DFT results

Compound	Space group	Method	Result
Ti3In2	R-3m	PET-OMat-S (machine-learned potential)	bulk elastic modulus 95 GPa
Ca2 Cd1 N1 Sn1	P4/mmm	MACE-MPA-0 (machine-learned potential)	average volume per atom 22 Å^3/atom